| compound | space group | system | theory | substitution energy [eV] |
|---|---|---|---|---|
| orthorhombic La2AgIr3Ge4 | C222, No. 21 | Ni replacing Ir (4-fold site), 1 of 9 replaced | GGA-PBEsol | 0.2 |